DFT results

| crystal | space group | functional | result |
|---|---|---|---|
| Hf2Rh3In2 | R-3m | DFT-r2SCAN | average volume of hafnium atoms by Bader partitioning 13.6 Å³; average volume of rhodium atoms by Bader partitioning 20.6 Å³; average volume of indium atoms by Bader partitioning 20.3 Å³ |
| Sc(BH4)3 | Fm-3c | DFT-r2SCAN | average volume of scandium atoms by Bader partitioning 9.4 Å³; average volume of boron atoms by Bader partitioning 3.2 Å³; average volume of hydrogen atoms by Bader partitioning 8.7 Å³ |